Calculated properties

At the r2SCAN level, Ti2Nb3VN6 in Cm, no. 8 ((001) biaxial strain, ε = -2%) shows an electronic density of states near the Fermi level (within about 0.4 eV) of 0.424 states/eV per atom.